Relaxed structures from a DFT study of interstitial O at the C core of the basal 30° Shockley partial in SiC (P63mc)

They can include metastable forms and reference structures, such as a clean host or a free molecule. Learned potentials proposed many of the starting structures, and made any amorphous part.

The host after the guest has left (448 C and 448 Si atoms), relaxed in r2SCAN:
896
Lattice="19.1785 -20.1684 -0.681 18.2296 20.1684 0.7312 0 0 12.3107" pbc="T T T"
C 15.376 -0.337 0.049
Si 20.816 -2.199 0.129
C 10.123 -0.492 0.124
C 17.274 -17.957 0.193
Si 20.845 -17.334 0.194
C 20.891 -15.442 0.247
C 20.897 -5.352 0.239
Si 19.106 -4.73 0.228
C 19.051 -2.834 0.157
C 24.43 -2.798 0.18
Si 15.48 -2.226 0.183
Si 26.208 -2.135 0.192
C 15.554 -15.436 0.286
Si 19.116 -14.811 0.259
C 19.142 -12.914 0.29
C 24.499 -12.919 0.31
Si 15.585 -12.29 0.325
Si 20.926 -12.289 0.289
C 15.592 -10.404 0.326
C 20.932 -10.397 0.3
Si 17.369 -9.774 0.302
Si 22.714 -9.76 0.318
C 17.361 -7.88 0.283
C 22.706 -7.858 0.313
Si 15.581 -7.263 0.3
Si 20.919 -7.244 0.281
C 15.558 -5.377 0.272
Si 13.775 -4.756 0.313
Si 24.473 -4.693 0.274
C 13.73 -2.863 0.26
C 13.806 -12.905 0.366
C 10.258 -10.392 0.433
C 26.287 -10.396 0.376
Si 12.036 -9.776 0.38
Si 28.07 -9.762 0.44
C 12.035 -7.894 0.364
Si 10.259 -7.274 0.423
Si 26.285 -7.207 0.386
C 10.262 -5.398 0.434
C 26.281 -5.295 0.354
Si 10.233 -2.313 0.436
C 28.066 -7.85 0.469
Si 8.485 -4.794 0.528
Si 29.897 -4.696 0.539
C 31.675 -5.349 0.593
C 8.495 -2.94 0.61
C 29.942 -2.8 0.601
C 3.234 -2.842 0.682
Si 5.023 -2.221 0.667
Si 31.757 -2.191 0.689
C 5.124 -0.321 0.752
C 31.882 -0.296 0.837
Si 3.36 0.311 0.78
Si 35.428 0.32 0.843
Si 8.611 0.269 0.871
Si 30.144 0.344 0.909
C 3.439 2.204 0.871
Si 7.041 2.808 0.938
C 8.827 2.143 0.999
C 30.202 2.242 1.024
Si 33.743 2.844 0.962
C 7.084 4.702 0.99
Si 5.3 5.346 0.961
Si 7.109 7.868 1.031
Si 28.479 2.97 1.14
Si 10.69 5.305 1.098
Si 32.018 5.373 1.07
C 10.686 7.219 1.108
C 12.493 4.694 1.212
C 28.49 4.826 1.162
Si 26.709 5.419 1.238
C 26.708 7.296 1.232
Si 12.469 7.857 1.184
Si 28.487 7.903 1.175
C 12.464 9.757 1.202
Si 24.927 10.4 1.233
C 24.932 12.28 1.237
Si 12.474 12.925 1.241
C 24.994 2.252 1.311
Si 12.521 2.801 1.279
C 17.858 4.723 1.341
C 23.178 4.752 1.316
Si 16.07 5.348 1.303
Si 21.4 5.371 1.333
C 16.048 7.244 1.264
C 21.381 7.262 1.302
Si 17.825 7.874 1.291
Si 23.153 7.896 1.282
C 17.817 9.763 1.285
C 23.15 9.775 1.268
Si 14.249 10.39 1.251
Si 19.597 10.398 1.29
C 14.254 12.291 1.277
C 19.605 12.291 1.304
Si 17.83 12.915 1.309
Si 23.161 12.907 1.282
C 17.857 14.805 1.344
C 23.18 14.785 1.32
Si 16.086 15.439 1.34
Si 21.42 15.433 1.349
Si 25.069 0.353 1.432
C 14.336 2.192 1.384
C 19.696 2.214 1.417
Si 17.908 2.834 1.41
Si 23.219 2.864 1.365
C 16.138 17.334 1.404
Si 17.931 17.964 1.425
C 23.337 -0.297 1.52
Si 19.792 0.319 1.524
C 18.01 19.859 1.505
C 12.699 -0.357 1.57
C 18.037 -0.322 1.561
Si 14.454 0.299 1.556
C 19.939 -17.959 1.721
Si 18.173 -17.33 1.739
C 16.382 -2.845 1.728
C 21.727 -2.821 1.69
Si 18.141 -2.21 1.679
Si 23.499 -2.18 1.684
C 18.218 -15.44 1.793
Si 16.449 -14.807 1.823
Si 21.79 -14.811 1.796
C 21.817 -12.912 1.826
Si 18.253 -12.291 1.833
Si 23.603 -12.287 1.846
C 18.26 -10.402 1.839
Si 20.039 -9.767 1.836
C 14.696 -7.883 1.849
C 20.03 -7.871 1.821
Si 18.247 -7.254 1.815
C 18.222 -5.364 1.778
C 23.581 -5.331 1.815
Si 16.437 -4.74 1.792
Si 21.782 -4.717 1.772
C 27.207 -2.718 1.812
Si 12.831 -2.239 1.797
C 16.472 -12.913 1.855
Si 12.924 -12.276 1.915
C 12.928 -10.398 1.91
C 23.609 -10.39 1.864
Si 14.703 -9.773 1.868
Si 25.392 -9.753 1.906
C 25.387 -7.842 1.913
Si 12.916 -7.267 1.888
Si 23.597 -7.227 1.856
C 12.901 -5.384 1.874
Si 27.192 -4.651 1.899
Si 9.366 -9.768 1.98
C 9.369 -7.888 1.972
Si 7.592 -7.273 2.039
Si 28.966 -7.219 2.027
C 28.977 -5.314 2.046
Si 11.124 -4.755 1.97
C 11.094 -2.857 2.008
C 7.603 -5.401 2.077
Si 5.844 -4.749 2.125
Si 29.053 -2.158 2.141
Si 32.585 -4.721 2.157
C 5.879 -2.856 2.196
C 32.636 -2.824 2.227
Si 2.364 -2.207 2.23
Si 7.659 -2.248 2.172
Si 34.437 -2.201 2.269
C 2.447 -0.311 2.305
Si 0.686 0.318 2.322
Si 6 0.298 2.329
Si 27.634 0.549 2.345
C 7.749 -0.352 2.368
C 34.525 -0.305 2.369
Si 32.766 0.329 2.403
C 6.112 2.192 2.447
Si 4.339 2.829 2.431
C 29.274 -0.292 2.453
C 32.847 2.219 2.496
C 4.389 4.723 2.485
Si 9.771 2.753 2.598
Si 31.094 2.86 2.565
C 9.785 4.666 2.609
C 31.126 4.749 2.614
Si 7.992 5.325 2.55
C 8.004 7.235 2.576
Si 9.789 7.86 2.637
C 27.618 2.368 2.703
Si 29.37 5.417 2.694
C 13.371 7.235 2.736
C 29.377 7.294 2.705
C 9.786 9.764 2.668
Si 11.569 10.397 2.733
C 11.612 2.163 2.797
Si 25.849 2.917 2.821
C 15.181 4.713 2.841
C 25.825 4.79 2.795
Si 13.386 5.334 2.761
Si 24.052 5.396 2.839
C 18.718 7.252 2.837
C 24.042 7.281 2.818
Si 15.151 7.866 2.792
Si 20.492 7.883 2.839
Si 25.818 7.904 2.777
C 15.143 9.759 2.796
C 20.485 9.768 2.828
C 25.817 9.778 2.763
Si 16.926 10.394 2.822
Si 22.262 10.402 2.812
C 11.57 12.304 2.765
C 16.933 12.291 2.841
C 22.269 12.288 2.821
Si 15.155 12.916 2.827
Si 20.499 12.916 2.845
C 22.35 2.229 2.923
Si 15.223 2.824 2.92
Si 20.57 2.846 2.941
C 20.522 4.734 2.882
Si 18.741 5.359 2.874
C 15.181 14.808 2.862
C 20.523 14.802 2.881
Si 18.756 15.437 2.894
C 26.051 -0.246 2.985
Si 22.438 0.335 3.039
C 17.023 2.205 2.958
C 18.806 17.332 2.954
C 15.374 -0.329 3.124
C 20.687 -0.312 3.084
Si 11.824 0.283 3.083
Si 17.127 0.31 3.079
C 19.044 -2.834 3.233
Si 20.81 -2.199 3.207
C 17.274 -17.957 3.269
Si 20.839 -17.331 3.274
C 20.888 -15.44 3.326
Si 19.114 -14.809 3.337
C 15.562 -5.377 3.349
C 20.894 -5.352 3.317
Si 19.103 -4.729 3.304
C 13.74 -2.865 3.34
C 24.447 -2.785 3.256
Si 15.482 -2.218 3.257
Si 26.236 -2.116 3.276
C 15.554 -15.435 3.362
C 13.807 -12.905 3.442
C 19.141 -12.913 3.367
C 24.495 -12.913 3.387
Si 15.586 -12.29 3.401
Si 20.925 -12.288 3.367
Si 26.284 -12.295 3.428
C 15.593 -10.404 3.401
C 20.932 -10.396 3.377
Si 17.369 -9.774 3.378
Si 22.713 -9.76 3.397
C 12.035 -7.889 3.44
C 17.362 -7.88 3.36
C 22.705 -7.859 3.391
Si 15.583 -7.263 3.377
Si 20.918 -7.243 3.358
C 26.283 -5.295 3.43
Si 13.784 -4.754 3.388
Si 24.479 -4.687 3.351
C 10.257 -10.389 3.509
C 26.286 -10.393 3.453
Si 12.036 -9.773 3.456
Si 28.069 -9.76 3.518
C 28.067 -7.849 3.547
Si 10.255 -7.277 3.501
Si 26.285 -7.206 3.462
C 10.257 -5.403 3.52
Si 8.491 -4.768 3.609
Si 29.896 -4.697 3.622
Si 10.258 -2.24 3.63
C 31.674 -5.348 3.672
C 8.506 -2.883 3.69
C 29.938 -2.801 3.691
C 3.23 -2.842 3.757
Si 5.012 -2.217 3.751
Si 31.752 -2.186 3.774
C 5.09 -0.32 3.847
C 10.315 -0.361 3.948
C 31.863 -0.293 3.933
Si 3.337 0.315 3.863
Si 8.623 0.297 3.901
Si 35.431 0.321 3.918
Si 30.104 0.352 4.004
C 3.429 2.207 3.954
Si 7.02 2.822 4.016
Si 33.743 2.845 4.038
Si 5.292 5.354 4.038
C 8.794 2.179 4.073
C 30.205 2.24 4.108
C 7.072 4.714 4.068
Si 32.02 5.373 4.146
Si 28.474 2.926 4.227
C 28.485 4.801 4.243
Si 10.686 5.316 4.174
C 10.686 7.226 4.184
Si 12.5 2.808 4.343
C 12.488 4.698 4.286
Si 26.711 5.414 4.316
C 16.049 7.242 4.343
C 26.709 7.293 4.309
Si 12.47 7.859 4.261
Si 28.487 7.906 4.251
C 12.464 9.758 4.28
C 23.15 9.774 4.345
Si 14.249 10.392 4.329
Si 24.927 10.399 4.31
C 24.93 12.28 4.312
Si 12.474 12.926 4.319
C 24.994 2.261 4.385
Si 23.22 2.865 4.44
C 17.858 4.721 4.419
C 23.178 4.752 4.393
Si 16.071 5.345 4.38
Si 21.401 5.372 4.41
C 21.382 7.263 4.38
Si 17.825 7.874 4.369
Si 23.153 7.895 4.359
C 17.817 9.763 4.363
Si 19.597 10.398 4.368
C 14.254 12.292 4.355
C 19.604 12.291 4.381
Si 17.83 12.915 4.386
Si 23.161 12.91 4.356
C 17.856 14.805 4.421
C 23.18 14.794 4.393
Si 16.086 15.439 4.417
Si 21.417 15.433 4.425
Si 25.109 0.37 4.492
C 14.326 2.194 4.464
C 19.695 2.213 4.495
Si 17.907 2.833 4.486
C 16.138 17.334 4.48
Si 17.93 17.965 4.501
C 18.023 -0.323 4.646
C 23.356 -0.288 4.58
Si 19.785 0.319 4.605
C 18.013 19.86 4.579
C 12.794 -0.37 4.683
Si 14.482 0.304 4.657
C 19.935 -17.958 4.801
Si 18.17 -17.33 4.818
Si 21.783 -4.715 4.847
C 16.383 -2.846 4.807
C 21.73 -2.819 4.764
Si 18.141 -2.211 4.758
Si 23.503 -2.173 4.756
C 18.217 -15.44 4.871
Si 16.447 -14.807 4.901
Si 21.789 -14.81 4.875
C 16.471 -12.914 4.932
C 21.816 -12.911 4.904
Si 18.252 -12.291 4.911
Si 23.603 -12.287 4.925
C 18.26 -10.402 4.916
C 23.609 -10.39 4.942
Si 14.706 -9.778 4.945
Si 20.039 -9.768 4.914
C 14.702 -7.89 4.927
C 20.03 -7.871 4.899
Si 18.248 -7.255 4.892
Si 23.597 -7.227 4.932
C 18.223 -5.365 4.856
C 23.582 -5.332 4.889
Si 16.44 -4.741 4.868
C 27.198 -2.729 4.893
Si 12.853 -2.241 4.878
Si 12.925 -12.277 4.991
C 12.929 -10.399 4.986
Si 25.392 -9.753 4.985
C 9.365 -7.895 5.048
C 25.388 -7.841 4.991
Si 12.924 -7.28 4.967
C 12.917 -5.399 4.953
Si 11.139 -4.795 5.05
Si 27.189 -4.655 4.977
Si 9.365 -9.773 5.057
Si 7.59 -7.275 5.111
Si 28.966 -7.221 5.105
C 7.6 -5.399 5.143
C 28.974 -5.318 5.125
C 11.137 -2.929 5.096
Si 5.839 -4.749 5.203
Si 32.587 -4.722 5.234
Si 29.024 -2.146 5.22
C 5.87 -2.857 5.273
C 32.641 -2.827 5.303
Si 2.357 -2.207 5.307
Si 7.645 -2.244 5.253
Si 34.44 -2.2 5.345
C 2.437 -0.311 5.388
C 7.716 -0.349 5.387
C 34.534 -0.306 5.443
Si 0.679 0.319 5.403
Si 5.98 0.302 5.411
C 29.163 -0.262 5.514
Si 32.779 0.331 5.472
C 6.107 2.194 5.528
Si 4.335 2.832 5.513
Si 11.292 0.243 5.609
C 32.851 2.22 5.573
Si 31.098 2.862 5.639
C 4.388 4.725 5.564
Si 7.984 5.336 5.627
Si 9.732 2.791 5.654
C 9.771 4.689 5.684
C 31.127 4.751 5.69
C 8 7.241 5.654
Si 9.788 7.862 5.715
C 9.785 9.765 5.746
C 11.525 2.139 5.81
C 27.589 2.372 5.776
Si 13.387 5.328 5.834
Si 29.372 5.419 5.762
C 13.372 7.231 5.813
C 29.377 7.295 5.778
C 25.816 9.775 5.839
Si 11.569 10.398 5.811
C 11.57 12.304 5.843
Si 25.835 2.928 5.895
C 15.181 4.704 5.92
C 25.82 4.796 5.874
Si 24.049 5.399 5.917
C 18.718 7.252 5.915
C 24.04 7.282 5.895
Si 15.151 7.865 5.869
Si 20.492 7.883 5.916
Si 25.817 7.902 5.854
C 15.143 9.758 5.873
C 20.485 9.768 5.905
Si 16.925 10.393 5.9
Si 22.262 10.402 5.889
C 16.933 12.29 5.919
C 22.269 12.29 5.896
Si 15.155 12.916 5.904
Si 20.497 12.915 5.921
C 15.182 14.808 5.939
C 25.945 -0.284 6.041
C 17.023 2.2 6.035
C 22.353 2.229 6
Si 15.225 2.812 5.99
Si 20.572 2.845 6.018
C 20.524 4.733 5.96
Si 18.742 5.358 5.951
C 20.521 14.802 5.957
Si 18.754 15.437 5.971
C 18.801 17.332 6.031
Si 22.451 0.335 6.106
Si 27.589 0.553 6.138
C 15.359 -0.347 6.231
C 20.698 -0.312 6.156
Si 17.126 0.309 6.177
C 17.273 -17.957 6.349
C 19.05 -2.835 6.309
C 24.43 -2.798 6.335
Si 15.504 -2.227 6.344
Si 20.815 -2.2 6.282
Si 26.208 -2.135 6.347
Si 20.838 -17.332 6.354
C 15.553 -15.435 6.441
C 20.888 -15.44 6.405
Si 19.114 -14.809 6.415
C 19.141 -12.913 6.445
Si 20.925 -12.289 6.445
C 17.365 -7.882 6.438
Si 20.919 -7.244 6.436
C 15.568 -5.379 6.428
C 20.897 -5.353 6.394
Si 19.107 -4.731 6.381
Si 24.473 -4.694 6.429
C 13.752 -2.852 6.431
C 13.806 -12.906 6.52
C 24.498 -12.918 6.465
Si 15.586 -12.292 6.479
Si 26.286 -12.298 6.508
C 15.594 -10.408 6.479
C 20.932 -10.397 6.455
C 26.286 -10.395 6.533
Si 12.037 -9.781 6.533
Si 17.37 -9.776 6.456
Si 22.714 -9.76 6.475
C 12.036 -7.899 6.516
C 22.706 -7.858 6.469
Si 15.586 -7.27 6.455
Si 26.285 -7.207 6.542
C 26.281 -5.295 6.509
Si 13.789 -4.785 6.471
C 10.257 -10.394 6.586
Si 28.07 -9.761 6.597
C 28.066 -7.85 6.625
Si 10.252 -7.295 6.579
C 10.253 -5.426 6.595
C 31.675 -5.348 6.749
Si 8.479 -4.793 6.684
Si 29.897 -4.696 6.695
Si 10.264 -2.359 6.68
C 8.492 -2.919 6.756
C 3.222 -2.843 6.832
C 29.942 -2.799 6.757
Si 5.001 -2.217 6.828
Si 31.757 -2.191 6.845
C 5.086 -0.322 6.93
Si 8.611 0.245 6.927
Si 3.336 0.314 6.945
C 31.883 -0.296 6.992
Si 35.427 0.321 6.998
C 3.428 2.207 7.034
C 10.32 -0.519 7.052
Si 30.144 0.344 7.064
C 8.822 2.142 7.142
Si 7.035 2.805 7.098
Si 33.742 2.844 7.117
C 7.082 4.701 7.146
Si 5.298 5.347 7.118
C 30.203 2.242 7.179
Si 10.695 5.315 7.242
Si 32.018 5.372 7.224
Si 28.48 2.97 7.295
C 12.486 4.662 7.341
C 28.49 4.826 7.317
C 10.69 7.225 7.259
Si 12.471 7.858 7.337
Si 28.487 7.902 7.329
Si 12.506 2.75 7.381
Si 26.709 5.418 7.393
C 16.048 7.24 7.419
C 26.707 7.295 7.387
Si 17.825 7.873 7.447
Si 23.152 7.895 7.437
C 12.465 9.757 7.357
C 17.817 9.762 7.441
C 23.149 9.773 7.422
Si 14.249 10.391 7.406
Si 19.596 10.398 7.446
Si 24.926 10.396 7.386
C 14.255 12.292 7.432
C 24.929 12.276 7.385
Si 12.474 12.925 7.397
Si 23.16 12.908 7.432
C 14.319 2.156 7.524
C 24.994 2.252 7.466
Si 23.219 2.864 7.52
C 17.859 4.721 7.495
C 23.179 4.751 7.471
Si 16.07 5.343 7.455
Si 21.401 5.371 7.488
C 21.381 7.262 7.457
C 19.605 12.291 7.458
Si 17.83 12.915 7.464
C 17.856 14.805 7.499
C 23.176 14.79 7.467
Si 16.085 15.439 7.495
Si 21.414 15.432 7.502
Si 25.07 0.353 7.587
C 19.696 2.213 7.571
Si 17.907 2.833 7.563
C 16.137 17.334 7.559
Si 17.929 17.964 7.58
C 18.043 -0.326 7.719
C 23.338 -0.297 7.674
Si 19.797 0.319 7.68
C 18.009 19.86 7.661
C 21.728 -2.822 7.844
Si 18.152 -2.214 7.837
Si 23.5 -2.18 7.839
Si 14.438 0.261 7.762
C 19.937 -17.959 7.88
Si 18.172 -17.33 7.896
C 18.217 -15.44 7.949
C 18.228 -5.368 7.934
Si 21.782 -4.717 7.926
C 16.396 -2.853 7.887
Si 16.448 -14.807 7.979
Si 21.792 -14.812 7.953
C 16.472 -12.914 8.01
C 21.818 -12.913 7.982
Si 18.253 -12.292 7.989
Si 23.606 -12.291 8.003
C 18.261 -10.404 7.994
C 23.609 -10.393 8.02
Si 14.708 -9.784 8.023
Si 20.04 -9.769 7.992
C 14.707 -7.898 8.004
C 20.032 -7.872 7.977
Si 12.927 -7.299 8.044
Si 18.25 -7.258 7.971
Si 23.598 -7.228 8.012
C 12.925 -5.424 8.034
C 23.581 -5.332 7.97
Si 16.447 -4.748 7.95
C 27.207 -2.718 7.967
Si 12.869 -2.487 8.01
Si 12.924 -12.279 8.07
C 12.929 -10.402 8.064
Si 9.364 -9.779 8.136
Si 25.393 -9.754 8.063
C 9.363 -7.904 8.127
C 25.387 -7.843 8.07
Si 11.139 -4.836 8.129
Si 27.192 -4.651 8.054
Si 7.587 -7.286 8.188
Si 28.966 -7.22 8.182
C 7.591 -5.421 8.215
C 28.977 -5.315 8.202
C 11.141 -2.987 8.166
Si 5.836 -4.756 8.277
Si 32.585 -4.721 8.313
C 5.854 -2.865 8.34
Si 7.626 -2.259 8.319
Si 29.054 -2.158 8.297
C 32.636 -2.824 8.383
Si 2.36 -2.208 8.387
Si 34.437 -2.201 8.425
C 7.719 -0.363 8.447
C 2.439 -0.312 8.469
C 34.525 -0.306 8.525
Si 0.681 0.318 8.482
Si 5.995 0.296 8.493
Si 27.634 0.549 8.5
C 10.435 -0.448 8.637
C 29.274 -0.292 8.609
Si 32.766 0.329 8.559
C 6.117 2.186 8.604
Si 4.343 2.827 8.591
C 4.392 4.72 8.642
C 32.847 2.219 8.651
Si 9.814 2.764 8.715
Si 31.094 2.86 8.721
Si 8.004 5.316 8.704
C 8.009 7.229 8.73
C 9.81 4.67 8.751
C 31.126 4.749 8.769
Si 29.37 5.416 8.849
Si 9.792 7.856 8.794
C 9.787 9.761 8.824
C 11.691 2.14 8.941
C 27.618 2.368 8.858
Si 13.381 5.311 8.906
C 13.368 7.219 8.886
C 29.376 7.293 8.86
Si 15.148 7.86 8.945
Si 25.816 7.901 8.932
C 25.814 9.774 8.917
Si 11.57 10.396 8.888
C 11.57 12.303 8.92
Si 25.849 2.917 8.976
C 15.178 4.697 8.988
C 20.522 4.733 9.037
C 25.825 4.789 8.95
Si 18.741 5.358 9.028
Si 24.052 5.395 8.995
C 18.718 7.251 8.992
C 24.041 7.279 8.973
Si 20.491 7.882 8.994
C 15.142 9.755 8.95
C 20.485 9.768 8.983
Si 16.925 10.392 8.977
Si 22.262 10.4 8.966
C 16.933 12.289 8.997
C 22.269 12.287 8.973
Si 15.155 12.916 8.982
Si 20.498 12.915 8.999
C 15.181 14.808 9.017
C 20.521 14.801 9.035
Si 18.755 15.437 9.049
C 26.051 -0.247 9.14
Si 12.044 0.247 9.113
C 17.022 2.198 9.109
C 22.35 2.229 9.078
Si 15.221 2.808 9.07
Si 20.571 2.846 9.096
C 18.803 17.331 9.109
C 20.693 -0.313 9.238
Si 17.14 0.306 9.235
Si 22.441 0.335 9.193
C 15.39 -0.352 9.29
C 17.273 -17.957 9.426
Si 20.843 -17.334 9.431
C 19.05 -2.836 9.39
C 24.447 -2.785 9.412
Si 15.512 -2.237 9.422
Si 20.814 -2.2 9.363
Si 26.236 -2.116 9.431
C 15.554 -15.435 9.518
C 20.89 -15.442 9.482
Si 19.116 -14.811 9.493
C 19.142 -12.914 9.523
C 24.502 -12.923 9.542
Si 20.926 -12.29 9.523
C 20.932 -10.398 9.533
Si 17.371 -9.778 9.535
C 17.367 -7.885 9.517
C 22.706 -7.86 9.546
Si 15.589 -7.276 9.534
Si 20.919 -7.245 9.515
C 15.576 -5.39 9.507
C 20.897 -5.354 9.473
Si 19.107 -4.732 9.462
Si 24.479 -4.687 9.506
C 13.777 -2.905 9.527
C 13.807 -12.906 9.598
Si 15.586 -12.292 9.558
C 15.594 -10.408 9.559
C 26.288 -10.398 9.609
Si 12.036 -9.782 9.612
Si 22.714 -9.761 9.552
C 12.034 -7.901 9.595
Si 26.285 -7.207 9.618
C 26.283 -5.296 9.585
Si 13.797 -4.806 9.563
C 10.256 -10.394 9.666
Si 28.07 -9.763 9.673
C 28.067 -7.851 9.702
Si 10.25 -7.297 9.658
C 10.245 -5.434 9.667
Si 8.475 -4.793 9.743
Si 10.145 -2.152 9.717
Si 9.023 0.325 9.66
C 31.675 -5.349 9.827
Si 29.896 -4.698 9.777
C 8.446 -2.94 9.802
C 29.938 -2.801 9.847
C 3.228 -2.844 9.911
Si 5.014 -2.228 9.912
Si 31.752 -2.186 9.929
C 5.099 -0.33 10.006
Si 3.347 0.31 10.024
C 31.863 -0.293 10.089
Si 35.43 0.32 10.075
C 3.435 2.202 10.11
Si 30.104 0.352 10.16
C 8.876 2.159 10.181
Si 7.071 2.785 10.157
Si 33.743 2.845 10.194
C 7.095 4.69 10.22
Si 5.308 5.34 10.194
C 30.205 2.24 10.264
Si 10.696 5.302 10.334
Si 32.019 5.372 10.302
C 10.688 7.216 10.342
Si 7.111 7.865 10.265
Si 28.474 2.926 10.382
C 12.496 4.685 10.444
C 28.485 4.801 10.399
Si 12.47 7.851 10.415
Si 28.486 7.903 10.408
C 12.465 9.753 10.434
C 24.994 2.261 10.541
Si 12.544 2.792 10.516
C 23.178 4.752 10.548
Si 16.068 5.341 10.532
Si 26.711 5.413 10.472
C 16.046 7.238 10.495
C 21.381 7.262 10.535
C 26.708 7.292 10.465
Si 17.824 7.872 10.523
Si 23.152 7.895 10.514
C 17.816 9.762 10.518
C 23.149 9.773 10.5
Si 14.248 10.389 10.483
Si 19.597 10.397 10.523
Si 24.926 10.396 10.466
C 14.254 12.29 10.51
C 19.605 12.291 10.537
C 24.93 12.275 10.467
Si 12.474 12.925 10.475
Si 17.83 12.915 10.542
Si 23.161 12.905 10.51
C 23.177 14.784 10.545
Si 25.109 0.37 10.648
C 14.35 2.18 10.621
C 19.695 2.213 10.649
Si 17.906 2.832 10.641
Si 23.22 2.865 10.595
C 17.857 4.72 10.572
Si 21.4 5.371 10.565
C 17.857 14.804 10.577
Si 16.086 15.439 10.573
Si 21.417 15.431 10.581
C 16.139 17.334 10.636
C 23.357 -0.288 10.735
Si 17.931 17.964 10.658
C 18.011 19.859 10.738
C 12.733 -0.372 10.792
C 18.038 -0.324 10.797
Si 14.481 0.288 10.8
Si 19.793 0.319 10.759
C 21.732 -2.819 10.92
Si 18.148 -2.212 10.917
Si 23.504 -2.173 10.912
C 19.938 -17.96 10.956
Si 18.172 -17.331 10.974
C 18.218 -15.441 11.026
Si 21.795 -14.814 11.029
Si 18.249 -7.256 11.05
C 18.226 -5.367 11.013
C 23.583 -5.332 11.044
Si 16.444 -4.746 11.032
Si 21.784 -4.716 11.004
C 16.392 -2.851 10.969
C 27.198 -2.729 11.048
Si 12.828 -2.26 11.03
Si 16.448 -14.808 11.058
C 16.472 -12.914 11.089
C 21.819 -12.914 11.059
Si 12.924 -12.278 11.148
Si 18.253 -12.292 11.068
Si 23.607 -12.291 11.079
C 12.928 -10.4 11.144
C 18.26 -10.403 11.073
C 23.61 -10.393 11.097
Si 14.704 -9.778 11.102
Si 20.039 -9.769 11.069
Si 25.393 -9.755 11.139
C 14.7 -7.891 11.082
C 20.031 -7.872 11.055
C 25.388 -7.843 11.146
Si 12.918 -7.283 11.123
Si 23.598 -7.228 11.087
C 12.905 -5.405 11.108
Si 27.19 -4.655 11.132
C 9.26 -0.619 11.147
Si 9.365 -9.774 11.216
C 9.366 -7.897 11.21
Si 11.125 -4.774 11.171
C 11.107 -2.903 11.172
Si 7.591 -7.278 11.268
Si 28.966 -7.222 11.26
C 7.599 -5.409 11.299
C 28.974 -5.319 11.28
Si 5.834 -4.763 11.357
Si 32.587 -4.722 11.39
C 5.856 -2.892 11.428
Si 7.646 -2.288 11.416
Si 29.024 -2.146 11.376
C 32.641 -2.827 11.458
Si 2.364 -2.209 11.466
Si 34.44 -2.201 11.501
C 2.443 -0.313 11.545
Si 6.055 0.295 11.529
C 34.533 -0.306 11.6
Si 0.683 0.317 11.56
Si 32.778 0.33 11.627
C 7.729 -0.46 11.688
C 29.162 -0.262 11.67
C 6.139 2.189 11.67
C 32.851 2.22 11.729
Si 4.356 2.824 11.661
C 4.396 4.718 11.717
Si 9.789 2.728 11.816
Si 31.098 2.862 11.795
C 9.79 4.651 11.841
C 31.127 4.751 11.846
Si 8 5.314 11.781
C 8.007 7.228 11.809
C 27.589 2.372 11.931
Si 29.371 5.419 11.918
C 29.377 7.295 11.935
Si 9.79 7.855 11.872
C 9.786 9.761 11.901
C 11.624 2.158 12.038
C 25.82 4.796 12.03
Si 13.388 5.33 11.996
C 13.371 7.231 11.969
Si 15.151 7.864 12.024
Si 25.816 7.902 12.01
C 15.143 9.757 12.028
C 25.816 9.776 11.996
Si 11.569 10.395 11.965
Si 22.263 10.401 12.045
C 11.57 12.302 11.997
Si 25.835 2.928 12.051
C 15.183 4.71 12.073
C 20.522 4.733 12.115
Si 18.74 5.358 12.106
Si 24.048 5.399 12.073
C 18.717 7.252 12.069
C 24.04 7.282 12.051
Si 20.491 7.883 12.071
C 20.485 9.768 12.061
Si 16.926 10.393 12.055
C 16.934 12.29 12.074
C 22.271 12.288 12.053
Si 15.155 12.915 12.06
Si 20.499 12.915 12.078
C 15.182 14.807 12.095
C 20.524 14.802 12.114
Si 18.757 15.437 12.127
C 25.945 -0.284 12.197
C 17.028 2.203 12.191
C 22.353 2.229 12.155
Si 15.233 2.821 12.156
Si 20.571 2.846 12.174
C 18.805 17.331 12.188
C 20.699 -0.312 12.313
Si 11.778 0.272 12.288
Si 17.131 0.309 12.316
Si 22.451 0.336 12.262
Si 27.589 0.553 12.294
